Computed values

## bare Cu(111), reaction Hhfac → hfac* + H* (by O-H scission; Hhfac = hexafluoroacetylacetone (enol)), 0.88 nm² cell
r2SCAN+rVV10 results
O–H separation at the saddle point for the bond that breaks: 1.29 angstrom
minimum possible magnitude of the transition state's imaginary frequency: 1255 1/cm
ZPE correction to the transition-state energy, relative to the separated reactants: -0.24 eV